| crystal | space group | system | functional | ionization energy [eV] | lab value |
|---|---|---|---|---|---|
| nickel pyrovanadate | P21/c, monoclinic | (001) surface plane, terminated by O (out of NiVO), with a half-occupied layer of O, NiV (out of NiVO) and O beneath, from the bulk band edges | HSE06 | 8.88 | - |
| monoclinic beta-molybdenum trioxide | - | (102) surface plane, O-terminated, with MoO beneath, from the bulk band edges | r2SCAN | 8.50 | MoO3 (Pnma): ionisation energy 9.5 eV |
| CuAu-I InAlAs2 | - | (100) surface plane, AlAs-terminated, with InAs beneath, from the bulk band edges | r2SCAN+rVV10 | 5.35 | - |
| tellurium dioxide | Ima2, orthorhombic | (110) surface plane, O-terminated, with Te beneath, from the bulk band edges | HSE06 | 6.92 | - |
| Ge4Se3S | Pmn21, orthorhombic | (010) surface plane, Ge2Se2-terminated, with Ge2SeS beneath, from the bulk band edges | r2SCAN | 4.49 | - |
| TlCl2 | I41/a, tetragonal | (101) surface plane, TlCl-terminated, with Cl beneath, from the bulk band edges | r2SCAN+rVV10 | 6.89 | - |
| Mg2ZnN2 | I4/mmm, tetragonal | (001) surface plane, Mg-terminated, with N beneath, from the bulk band edges | r2SCAN | 2.98 | - |
| C6H3B3F9K3 | P-1, triclinic | (011) surface plane, F-terminated, with F, a half-occupied layer of K, BF, H and F beneath, from the bulk band edges | r2SCAN+rVV10 | 6.87 | - |